crystal; symmetry; system; functional; remark; result; experiment
MnPS3; C2/m; at T = 600 K; r2SCAN+rVV10; -; "lattice heat conductivity 2.4 W/(m K); κL (isotopically pure) 2.4 W/(m K); lattice thermal conductivity including grain-boundary scattering (100 nm grains) 1.8 W/(m K); lattice thermal diffusivity 1.2 mm²/s; constant-volume heat capacity 1.94 MJ/(m³ K); heat-capacity-weighted phonon–phonon linewidth in per cent of frequency 4.4"; -
ordered ZnSe0.5S0.5; P-4m2; at T = 600 K; r²SCAN; -; "κL,a 8.6 W/(m K); κL along b 8.6 W/(m K); lattice thermal conductivity along [001] 7.6 W/(m K)"; -
rhombohedral LaCuO3; -; at T = 600 K; r²SCAN; -; "lattice heat conductivity 1.9 W/(m K); κL (isotopically pure) 1.9 W/(m K); lattice thermal conductivity including grain-boundary scattering (100 nm grains) 1.8 W/(m K); lattice thermal diffusivity 0.56 mm²/s; constant-volume heat capacity 3.42 MJ/(m³ K); heat-capacity-weighted phonon–phonon linewidth in per cent of frequency 7.5"; -
Mg2Mn(PO4)2; P2_1/c; at T = 300 K; r2SCAN+U; -; "lattice heat conductivity 5.2 W/(m K); κL (isotopically pure) 5.2 W/(m K); lattice thermal conductivity including grain-boundary scattering (100 nm grains) 3.8 W/(m K); lattice thermal diffusivity 2.4 mm²/s; constant-volume heat capacity 2.16 MJ/(m³ K); heat-capacity-weighted phonon–phonon linewidth in per cent of frequency 1.8"; -
LaOI; P4/nmm; at 300 K; r2SCAN+rVV10; -; "κL,a 8.5 W/(m K); κL along b 8.5 W/(m K); lattice thermal conductivity along [001] 1.1 W/(m K)"; -
MgIn4SnS8; R3m; at T = 300 K; r²SCAN; "metallic, and in good metals electrons carry most of the heat; the lattice part leaves out scattering by electrons, so may be too high"; "lattice heat conductivity 2.4 W/(m K); κL (isotopically pure) 2.4 W/(m K); lattice thermal conductivity including grain-boundary scattering (100 nm grains) 1.4 W/(m K); lattice thermal diffusivity 1.5 mm²/s; constant-volume heat capacity 1.62 MJ/(m³ K); heat-capacity-weighted phonon–phonon linewidth in per cent of frequency 3.9"; -
NiCr3S6; R-3; at T = 600 K; r²SCAN; "metallic, and in good metals electrons carry most of the heat; the lattice part leaves out scattering by electrons, so may be too high"; "lattice heat conductivity 2.5 W/(m K); κL (isotopically pure) 2.5 W/(m K); lattice thermal conductivity including grain-boundary scattering (100 nm grains) 2.0 W/(m K); lattice thermal diffusivity 1.0 mm²/s; constant-volume heat capacity 2.39 MJ/(m³ K); heat-capacity-weighted phonon–phonon linewidth in per cent of frequency 3.8"; -
MnPtAsO6; C2/c; at T = 300 K; r2SCAN+U; -; "κL,a 17 W/(m K); κL along b 16 W/(m K); lattice thermal conductivity along [001] 5.5 W/(m K)"; -
KNiP3O9; R3; at T = 600 K; r2SCAN+U; -; "κL,a 1.4 W/(m K); κL along b 1.4 W/(m K); lattice thermal conductivity along [001] 2.6 W/(m K)"; -
BiMgO(AsO4); P-1; at T = 600 K; r²SCAN; -; "κL,a 2.3 W/(m K); κL along b 2.2 W/(m K); lattice thermal conductivity along [001] 2.3 W/(m K)"; -
CdZnSeS; R3m; at T = 300 K; r²SCAN; -; "κL,a 5.6 W/(m K); κL along b 5.6 W/(m K); lattice thermal conductivity along [001] 6.0 W/(m K)"; -
CaMn2Sb2; P-3m1; at 300 K; r2SCAN+rVV10; -; "κL,a 6.0 W/(m K); κL along b 6.0 W/(m K); lattice thermal conductivity along [001] 5.4 W/(m K)"; -
Ca3BiP; Pnma; at T = 300 K; r2SCAN+rVV10; -; "κL,a 1.2 W/(m K); κL along b 1.4 W/(m K); lattice thermal conductivity along [001] 1.2 W/(m K)"; -
β-TeO2; Pbca; at T = 300 K; r2SCAN+rVV10; -; "κL,a 3.8 W/(m K); κL along b 6.8 W/(m K); lattice thermal conductivity along [001] 1.4 W/(m K)"; TeO2 (paratellurite, P41212): thermal conductivity = 3 W/(m K) (in the basal plane), thermal conductivity = 3 W/(m K) (single crystal)
HfZr2Ni4Bi2Sb2; I-42m; at T = 300 K; r²SCAN; -; "κL,a 6.3 W/(m K); κL along b 6.3 W/(m K); lattice thermal conductivity along [001] 5.5 W/(m K)"; -
Li2SrGeS4; I-42m; at T = 300 K; r²SCAN; -; "κL,a 3.6 W/(m K); κL along b 3.6 W/(m K); lattice thermal conductivity along [001] 2.8 W/(m K)"; -
Ba2V2O7; P-1; at T = 600 K; r²SCAN; -; "κL,a 0.74 W/(m K); κL along b 0.71 W/(m K); lattice thermal conductivity along [001] 0.89 W/(m K)"; -
Sr2NiSbO6; I4/m; at T = 300 K; r2SCAN+U; -; "κL,a 3.8 W/(m K); κL along b 3.8 W/(m K); lattice thermal conductivity along [001] 3.2 W/(m K)"; -
LaVO4; I41/a; at 300 K; r²SCAN; -; "lattice heat conductivity 5.0 W/(m K); κL (isotopically pure) 5.0 W/(m K); lattice thermal conductivity including grain-boundary scattering (100 nm grains) 3.7 W/(m K); lattice thermal diffusivity 2.1 mm²/s; constant-volume heat capacity 2.34 MJ/(m³ K); heat-capacity-weighted phonon–phonon linewidth in per cent of frequency 1.8"; -
LaAgMo2O8; I-4; at T = 300 K; r²SCAN; -; "lattice heat conductivity 1.7 W/(m K); κL (isotopically pure) 1.7 W/(m K); lattice thermal conductivity including grain-boundary scattering (100 nm grains) 1.5 W/(m K); lattice thermal diffusivity 0.73 mm²/s; constant-volume heat capacity 2.30 MJ/(m³ K); heat-capacity-weighted phonon–phonon linewidth in per cent of frequency 3.4"; -
Ni2GaSe2S; Cc; at T = 300 K; r²SCAN; -; "κL,a 5.2 W/(m K); κL along b 4.5 W/(m K); lattice thermal conductivity along [001] 5.4 W/(m K)"; -
AlTaO4; I4_1/a; at T = 600 K; r²SCAN; -; "κL,a 5.0 W/(m K); κL along b 5.0 W/(m K); lattice thermal conductivity along [001] 4.2 W/(m K)"; -
CoSc2TiO6; R3; at T = 300 K; r2SCAN+U; -; "lattice heat conductivity 8.2 W/(m K); κL (isotopically pure) 8.2 W/(m K); lattice thermal conductivity including grain-boundary scattering (100 nm grains) 5.2 W/(m K); lattice thermal diffusivity 2.9 mm²/s; constant-volume heat capacity 2.87 MJ/(m³ K); heat-capacity-weighted phonon–phonon linewidth in per cent of frequency 2.0"; -
BiVO(PO4); P-1; at 300 K; r2SCAN+U; -; "κL,a 5.2 W/(m K); κL along b 5.5 W/(m K); lattice thermal conductivity along [001] 5.3 W/(m K)"; -